Relaxed structures from a DFT study of the reaction Sb(CH3)3(g) → Sb(CH3)2* + CH3* (dissociative adsorption) at the two atoms of one dimer (bare As and bare As) on clean GaAs(001)-β2(2×4)

They can include metastable forms and reference structures, such as a clean host or a free molecule. Learned potentials proposed many of the starting structures, and made any amorphous part.

A slab (As56C3Ga44H33Sb), relaxed in r2SCAN+rVV10 with the first 56 atoms held:
137
Lattice="15.9741 0 0 0 15.9741 0 0 0 27.5" pbc="T T F"
H 0.833 0 6
H 3.16 0 6
H 7.154 0 6
H 8.82 0 6
H 11.147 0 6
H 15.141 0 6
H 3.16 3.994 6
H 4.827 3.994 6
H 7.154 3.994 6
H 11.147 3.994 6
H 12.814 3.994 6
H 15.141 3.994 6
H 0.833 7.987 6
H 3.16 7.987 6
H 7.154 7.987 6
H 8.82 7.987 6
H 11.147 7.987 6
H 15.141 7.987 6
H 3.16 11.981 6
H 4.827 11.981 6
H 7.154 11.981 6
H 11.147 11.981 6
H 12.814 11.981 6
H 15.141 11.981 6
As 1.997 0 6.994
As 5.99 0 6.994
As 9.984 0 6.994
As 13.977 0 6.994
As 1.997 3.994 6.994
As 5.99 3.994 6.994
As 9.984 3.994 6.994
As 13.977 3.994 6.994
As 1.997 7.987 6.994
As 5.99 7.987 6.994
As 9.984 7.987 6.994
As 13.977 7.987 6.994
As 1.997 11.981 6.994
As 5.99 11.981 6.994
As 9.984 11.981 6.994
As 13.977 11.981 6.994
Ga 1.997 1.997 8.406
Ga 5.99 1.997 8.406
Ga 9.984 1.997 8.406
Ga 13.977 1.997 8.406
Ga 1.997 5.99 8.406
Ga 5.99 5.99 8.406
Ga 9.984 5.99 8.406
Ga 13.977 5.99 8.406
Ga 1.997 9.984 8.406
Ga 5.99 9.984 8.406
Ga 9.984 9.984 8.406
Ga 13.977 9.984 8.406
Ga 1.997 13.977 8.406
Ga 5.99 13.977 8.406
Ga 9.984 13.977 8.406
Ga 13.977 13.977 8.406
As 4.014 2.009 9.81
As 11.973 1.962 9.759
As 0.047 2.075 9.761
As 8.004 2.084 9.806
As 8.003 5.907 9.804
As 4.015 5.98 9.813
As 4.014 9.992 9.81
As 11.973 9.957 9.757
As 0.046 10.063 9.761
As 8.003 10.057 9.803
As 8.004 13.896 9.806
As 4.015 13.966 9.811
As 15.954 5.949 9.901
As 12.049 5.99 9.911
As 15.957 13.937 9.895
As 12.045 13.978 9.9
Ga 8.054 0.003 11.067
Ga 8.058 7.978 11.077
Ga 4.08 0.001 11.156
Ga 12.326 0.069 11.225
Ga 15.791 0.1 11.159
Ga 4.083 7.987 11.164
Ga 12.298 8.073 11.235
Ga 15.791 8.091 11.163
Ga 12.174 3.879 11.282
Ga 4.109 3.994 11.292
Ga 12.193 11.882 11.268
Ga 4.105 11.978 11.287
Ga 8.05 11.974 11.342
Ga 15.924 3.917 11.356
Ga 8.057 3.998 11.356
Ga 15.925 11.91 11.35
As 10.147 0 12.417
As 10.13 7.986 12.412
As 1.953 0.012 12.452
As 6.09 0.001 12.467
As 1.951 7.997 12.459
As 6.092 7.982 12.473
As 14.076 0.713 12.811
As 14.03 3.248 12.801
As 2.095 3.992 12.768
As 6.069 3.998 12.849
As 10.08 3.989 12.762
As 14.068 8.743 12.8
As 14.031 11.278 12.811
As 2.094 11.976 12.764
As 6.067 11.976 12.845
As 10.083 11.971 12.77
Ga 2.689 1.852 13.821
Ga 9.483 1.853 13.801
Ga 2.683 6.14 13.808
Ga 2.688 9.839 13.823
Ga 9.459 9.832 13.804
Ga 2.677 14.128 13.801
Ga 9.471 14.119 13.795
Ga 9.79 6.147 13.965
Ga 6.088 1.799 14.099
Ga 6.11 6.193 14.117
Ga 6.086 9.776 14.107
Ga 6.084 14.177 14.098
H 14.483 6.443 14.647
H 14.202 4.855 15.411
C 14.064 5.93 15.51
As 4.144 1.248 15.608
As 8.04 1.255 15.605
Sb 11.967 6.356 15.636
As 4.134 6.728 15.599
As 8.051 6.706 15.594
As 4.138 9.237 15.613
As 8.036 9.218 15.618
As 4.132 14.715 15.596
As 8.036 14.717 15.605
H 12.359 9.024 15.672
H 14.521 6.301 16.427
C 12.024 8.333 16.446
H 11.027 8.609 16.789
H 11.585 4.176 17.18
H 12.725 8.351 17.279
C 11.517 5.239 17.402
H 10.505 5.477 17.725
H 12.232 5.5 18.181

A slab (As56C3Ga44H33Sb), relaxed in r2SCAN+rVV10 with the first 56 atoms held:
137
Lattice="15.9741 0 0 0 15.9741 0 0 0 27.5" pbc="T T F"
H 0.833 0 6
H 3.16 0 6
H 7.154 0 6
H 8.82 0 6
H 11.147 0 6
H 15.141 0 6
H 3.16 3.994 6
H 4.827 3.994 6
H 7.154 3.994 6
H 11.147 3.994 6
H 12.814 3.994 6
H 15.141 3.994 6
H 0.833 7.987 6
H 3.16 7.987 6
H 7.154 7.987 6
H 8.82 7.987 6
H 11.147 7.987 6
H 15.141 7.987 6
H 3.16 11.981 6
H 4.827 11.981 6
H 7.154 11.981 6
H 11.147 11.981 6
H 12.814 11.981 6
H 15.141 11.981 6
As 1.997 0 6.994
As 5.99 0 6.994
As 9.984 0 6.994
As 13.977 0 6.994
As 1.997 3.994 6.994
As 5.99 3.994 6.994
As 9.984 3.994 6.994
As 13.977 3.994 6.994
As 1.997 7.987 6.994
As 5.99 7.987 6.994
As 9.984 7.987 6.994
As 13.977 7.987 6.994
As 1.997 11.981 6.994
As 5.99 11.981 6.994
As 9.984 11.981 6.994
As 13.977 11.981 6.994
Ga 1.997 1.997 8.406
Ga 5.99 1.997 8.406
Ga 9.984 1.997 8.406
Ga 13.977 1.997 8.406
Ga 1.997 5.99 8.406
Ga 5.99 5.99 8.406
Ga 9.984 5.99 8.406
Ga 13.977 5.99 8.406
Ga 1.997 9.984 8.406
Ga 5.99 9.984 8.406
Ga 9.984 9.984 8.406
Ga 13.977 9.984 8.406
Ga 1.997 13.977 8.406
Ga 5.99 13.977 8.406
Ga 9.984 13.977 8.406
Ga 13.977 13.977 8.406
As 11.977 1.957 9.748
As 4.006 1.998 9.792
As 0.047 2.077 9.758
As 8.003 2.079 9.796
As 8.006 5.924 9.814
As 4.019 5.995 9.819
As 11.965 9.942 9.773
As 4.022 9.974 9.821
As 0.046 10.061 9.759
As 8.006 10.055 9.816
As 8.003 13.895 9.803
As 4.01 13.966 9.799
As 12.042 6.01 9.916
As 15.956 5.951 9.898
As 15.955 13.937 9.896
As 12.049 13.982 9.898
Ga 8.051 0.003 11.062
Ga 8.063 7.989 11.116
Ga 4.063 15.971 11.144
Ga 12.339 0.075 11.223
Ga 15.784 0.103 11.157
Ga 12.222 3.886 11.236
Ga 4.131 7.982 11.211
Ga 15.781 8.09 11.163
Ga 4.08 3.983 11.254
Ga 8.049 3.993 11.337
Ga 12.274 8.071 11.292
Ga 12.204 11.885 11.26
Ga 15.915 11.905 11.348
Ga 4.093 11.979 11.267
Ga 8.049 11.98 11.348
Ga 15.922 3.92 11.35
As 1.945 0.007 12.446
As 6.075 0.001 12.442
As 10.151 0.022 12.399
As 1.959 7.996 12.45
As 6.139 7.958 12.572
As 10.094 8.003 12.554
As 10.13 3.954 12.706
As 14.078 0.737 12.813
As 14.034 3.274 12.803
As 2.092 3.986 12.761
As 6.026 3.958 12.79
As 14.077 8.727 12.825
As 14.031 11.265 12.812
As 2.088 11.968 12.752
As 6.041 11.989 12.816
As 10.102 12.012 12.753
Ga 2.677 1.845 13.817
Ga 9.482 1.868 13.778
Ga 9.48 6.011 13.818
Ga 2.666 6.137 13.807
Ga 2.682 9.837 13.822
Ga 2.662 14.116 13.789
Ga 9.472 14.154 13.776
Ga 9.453 9.94 13.89
Ga 6.052 1.793 14.065
Ga 6.059 6.069 14.141
Ga 6.093 9.827 14.14
Ga 6.065 14.183 14.067
H 7.959 12.298 15.415
As 4.13 1.226 15.602
As 8.014 1.294 15.556
As 8.014 6.417 15.614
As 4.113 6.725 15.614
As 4.129 9.236 15.617
As 4.122 14.693 15.58
As 8.013 14.793 15.561
As 7.991 9.748 15.755
C 7.904 11.657 16.289
H 5.82 3.592 16.726
H 6.957 11.833 16.801
H 8.729 11.883 16.962
Sb 8.416 4.333 17.172
C 6.324 3.987 17.607
H 5.854 4.92 17.914
H 6.253 3.25 18.409
H 9.623 6.199 18.775
C 8.679 5.666 18.872
H 7.856 6.378 18.914
H 8.696 5.063 19.78

A slab (As56C3Ga44H33Sb), relaxed in r2SCAN+rVV10 with the first 56 atoms held:
137
Lattice="15.9741 0 0 0 15.9741 0 0 0 27.5" pbc="T T F"
H 0.833 0 6
H 3.16 0 6
H 7.154 0 6
H 8.82 0 6
H 11.147 0 6
H 15.141 0 6
H 3.16 3.994 6
H 4.827 3.994 6
H 7.154 3.994 6
H 11.147 3.994 6
H 12.814 3.994 6
H 15.141 3.994 6
H 0.833 7.987 6
H 3.16 7.987 6
H 7.154 7.987 6
H 8.82 7.987 6
H 11.147 7.987 6
H 15.141 7.987 6
H 3.16 11.981 6
H 4.827 11.981 6
H 7.154 11.981 6
H 11.147 11.981 6
H 12.814 11.981 6
H 15.141 11.981 6
As 1.997 0 6.994
As 5.99 0 6.994
As 9.984 0 6.994
As 13.977 0 6.994
As 1.997 3.994 6.994
As 5.99 3.994 6.994
As 9.984 3.994 6.994
As 13.977 3.994 6.994
As 1.997 7.987 6.994
As 5.99 7.987 6.994
As 9.984 7.987 6.994
As 13.977 7.987 6.994
As 1.997 11.981 6.994
As 5.99 11.981 6.994
As 9.984 11.981 6.994
As 13.977 11.981 6.994
Ga 1.997 1.997 8.406
Ga 5.99 1.997 8.406
Ga 9.984 1.997 8.406
Ga 13.977 1.997 8.406
Ga 1.997 5.99 8.406
Ga 5.99 5.99 8.406
Ga 9.984 5.99 8.406
Ga 13.977 5.99 8.406
Ga 1.997 9.984 8.406
Ga 5.99 9.984 8.406
Ga 9.984 9.984 8.406
Ga 13.977 9.984 8.406
Ga 1.997 13.977 8.406
Ga 5.99 13.977 8.406
Ga 9.984 13.977 8.406
Ga 13.977 13.977 8.406
As 11.977 1.959 9.749
As 4.006 1.998 9.793
As 0.047 2.077 9.758
As 8.003 2.08 9.797
As 8.006 5.923 9.815
As 4.02 5.995 9.82
As 11.966 9.941 9.772
As 4.021 9.973 9.821
As 0.046 10.061 9.759
As 8.006 10.054 9.815
As 8.003 13.895 9.802
As 4.009 13.965 9.799
As 12.04 6.011 9.918
As 15.956 5.951 9.898
As 15.955 13.936 9.896
As 12.05 13.984 9.896
Ga 8.052 0.003 11.061
Ga 8.064 7.989 11.117
Ga 4.062 15.97 11.143
Ga 12.337 0.076 11.224
Ga 15.783 0.103 11.157
Ga 12.22 3.887 11.238
Ga 4.131 7.982 11.213
Ga 15.779 8.09 11.163
Ga 4.081 3.982 11.255
Ga 8.05 3.992 11.339
Ga 12.27 8.073 11.295
Ga 12.211 11.887 11.253
Ga 15.916 11.905 11.348
Ga 4.092 11.978 11.266
Ga 8.051 11.98 11.346
Ga 15.921 3.92 11.351
As 1.945 0.006 12.446
As 6.075 0.001 12.44
As 10.149 0.019 12.401
As 1.957 7.994 12.449
As 6.14 7.959 12.575
As 10.089 8.011 12.561
As 10.127 3.954 12.713
As 10.113 12.016 12.739
As 14.078 0.737 12.813
As 14.034 3.274 12.804
As 2.091 3.985 12.76
As 6.028 3.955 12.793
As 14.077 8.728 12.825
As 14.032 11.266 12.81
As 2.088 11.967 12.752
As 6.04 11.986 12.812
Ga 2.677 1.844 13.817
Ga 9.481 1.863 13.784
Ga 9.476 6.016 13.823
Ga 2.666 6.135 13.807
Ga 2.68 9.833 13.822
Ga 2.662 14.114 13.789
Ga 9.468 14.144 13.768
Ga 9.442 9.964 13.88
Ga 6.055 1.788 14.069
Ga 6.059 6.068 14.142
Ga 6.092 9.83 14.144
Ga 6.064 14.177 14.058
As 4.13 1.224 15.601
As 8.016 1.267 15.56
As 8.009 6.414 15.621
As 4.112 6.723 15.613
As 4.126 9.234 15.617
As 4.124 14.692 15.578
As 8.01 14.765 15.553
As 7.996 9.757 15.751
H 7.06 12.16 16.039
H 8.833 12.164 16.205
C 7.919 11.623 16.436
H 5.801 3.599 16.703
Sb 8.407 4.305 17.146
H 7.818 11.553 17.518
C 6.315 3.967 17.589
H 5.856 4.896 17.922
H 6.242 3.211 18.372
H 9.632 6.146 18.764
C 8.691 5.609 18.865
H 7.866 6.317 18.93
H 8.722 4.99 19.762

A slab (As56C3Ga44H33Sb), relaxed in r2SCAN+rVV10 with the first 56 atoms held:
137
Lattice="15.9741 0 0 0 15.9741 0 0 0 27.5" pbc="T T F"
H 0.833 0 6
H 3.16 0 6
H 7.154 0 6
H 8.82 0 6
H 11.147 0 6
H 15.141 0 6
H 3.16 3.994 6
H 4.827 3.994 6
H 7.154 3.994 6
H 11.147 3.994 6
H 12.814 3.994 6
H 15.141 3.994 6
H 0.833 7.987 6
H 3.16 7.987 6
H 7.154 7.987 6
H 8.82 7.987 6
H 11.147 7.987 6
H 15.141 7.987 6
H 3.16 11.981 6
H 4.827 11.981 6
H 7.154 11.981 6
H 11.147 11.981 6
H 12.814 11.981 6
H 15.141 11.981 6
As 1.997 0 6.994
As 5.99 0 6.994
As 9.984 0 6.994
As 13.977 0 6.994
As 1.997 3.994 6.994
As 5.99 3.994 6.994
As 9.984 3.994 6.994
As 13.977 3.994 6.994
As 1.997 7.987 6.994
As 5.99 7.987 6.994
As 9.984 7.987 6.994
As 13.977 7.987 6.994
As 1.997 11.981 6.994
As 5.99 11.981 6.994
As 9.984 11.981 6.994
As 13.977 11.981 6.994
Ga 1.997 1.997 8.406
Ga 5.99 1.997 8.406
Ga 9.984 1.997 8.406
Ga 13.977 1.997 8.406
Ga 1.997 5.99 8.406
Ga 5.99 5.99 8.406
Ga 9.984 5.99 8.406
Ga 13.977 5.99 8.406
Ga 1.997 9.984 8.406
Ga 5.99 9.984 8.406
Ga 9.984 9.984 8.406
Ga 13.977 9.984 8.406
Ga 1.997 13.977 8.406
Ga 5.99 13.977 8.406
Ga 9.984 13.977 8.406
Ga 13.977 13.977 8.406
As 4.009 2.01 9.798
As 11.975 1.958 9.754
As 0.047 2.078 9.759
As 8.003 2.079 9.801
As 8.005 5.919 9.819
As 4.023 5.999 9.825
As 11.966 9.925 9.77
As 4.019 9.977 9.815
As 8.007 10.049 9.811
As 0.047 10.062 9.759
As 8.003 13.894 9.798
As 4.006 13.977 9.793
As 12.04 5.996 9.919
As 15.955 5.951 9.898
As 15.956 13.938 9.896
As 12.052 13.98 9.891
Ga 4.063 0.005 11.143
Ga 8.064 7.986 11.117
Ga 8.052 15.971 11.06
Ga 12.339 0.07 11.222
Ga 15.782 0.104 11.157
Ga 4.132 7.992 11.212
Ga 15.781 8.091 11.161
Ga 12.223 11.877 11.233
Ga 4.079 11.988 11.249
Ga 12.201 3.879 11.261
Ga 4.093 3.993 11.272
Ga 8.046 3.991 11.35
Ga 12.275 8.053 11.294
Ga 15.917 11.908 11.348
Ga 8.052 11.977 11.334
Ga 15.918 3.922 11.351
As 1.945 0.016 12.445
As 1.959 8 12.448
As 6.076 15.969 12.439
As 10.151 15.962 12.397
As 6.14 8.019 12.574
As 10.093 7.981 12.558
As 10.132 11.997 12.706
As 14.076 0.732 12.814
As 14.033 3.27 12.809
As 10.1 3.94 12.751
As 2.091 3.998 12.761
As 6.039 3.98 12.821
As 14.078 8.725 12.822
As 14.031 11.263 12.805
As 2.088 11.98 12.751
As 6.027 12.012 12.783
Ga 9.464 1.811 13.793
Ga 2.675 1.858 13.814
Ga 2.677 6.146 13.809
Ga 2.67 9.845 13.818
Ga 9.467 9.958 13.842
Ga 2.666 14.129 13.79
Ga 9.493 14.099 13.757
Ga 9.461 6.025 13.871
Ga 6.067 1.779 14.072
Ga 6.093 6.148 14.141
Ga 6.058 9.91 14.144
Ga 6.054 14.171 14.055
H 7.936 3.663 15.387
As 8.021 14.655 15.54
As 8.01 1.158 15.572
As 4.134 1.25 15.596
As 4.124 6.749 15.608
As 4.114 9.257 15.62
As 7.998 9.554 15.634
As 4.123 14.72 15.582
As 8.002 6.211 15.743
C 7.904 4.299 16.267
H 6.963 4.132 16.793
H 5.828 12.468 16.799
H 8.736 4.058 16.926
Sb 8.4 11.624 17.219
C 6.309 11.984 17.647
H 5.81 11.042 17.867
H 6.245 12.647 18.51
H 9.596 9.764 18.844
H 7.831 9.526 18.892
C 8.631 10.265 18.903
H 8.583 10.849 19.823
